compound & space group & theory & atomic volume [Å3/atom] \\
\hline
BaMoSbO6 & P-31c & DFT (r2SCAN) & 15.7 \\